rVV10 predicts that TaSeTe in P3m1 has a DOS near E$_F$ (about ±0.2 eV) of 0.662 states/eV per atom and a ⟨v$_F$⟩ of 4.444 10⁵ m/s.